Computed values

Crystal & Space group & System & Method & Theoretical E_gap [eV] \\
\hline
V4InC2As & P-6m2 & - & HSE12s & 0.00 \\
Sr2CaS3 & P-3m1 & - & DD-RSH-CAM & 4.04 \\
Fe2NiPb & F-43m & - & HSE06 & 0.00 \\
Mg3Al & Fmmm & - & rMS-RPBEl & 0.00 \\
ordered Zn2Sn0.5Ge0.5O4 & F-43m & - & HSE06 & 2.84 \\
ordered Sn0.5Si0.125Ge0.375 & Pmm2 & +6.75% [001]/[100] shear strain & HSEsol & 0.00 \\
InAl4Sb5 & I-4 & on the lattice of GaAl4Sb5 & HSE06 & 1.71 \\
K2SeCl4 & I4/mmm & - & PBE0 & 4.19 \\